Calculated properties

| crystal | space group | case | functional | remark | result |
|---|---|---|---|---|---|
| Ruddlesden-Popper Ba2SnO4 | I4/mmm | +0.8% biaxial strain in the (001) plane | GGA-PBEsol | - | ε(0) 21.2 |
| W2IrRu | P4/mmm | - | MS-PBEl | - | E_form -0.13 eV per atom |
| Ca2TeF2 | I4/mmm | - | r²SCAN | doubtful: two programs disagree under PBEsol | lattice thermal conductivity parallel to c (300 K) 3.290 W/m-K |
| rock-salt GaTe | - | +6.75% shear strain between [001] and [110] | GGA-PBEsol | - | wavenumber of the lowest-lying optical phonon at the Brillouin zone centre (negative if imaginary) 80.03 1/cm |
| WVGe2Si2 | Cm | - | SCAN | - | computed band gap Eg 0.00 eV |
| TlPF6 | R-3m | - | GW (G0W0@r2SCAN) | - | computed smallest direct gap 10.21 eV |
| YZnPS | R-3m | - | HSE06+D3(BJ) | - | conduction-band effective mass 0.35 m_e |
| ordered AgAlSe1.5S0.5 | C2 | - | optPBE-vdW | - | conduction-band effective mass 0.15 m_e |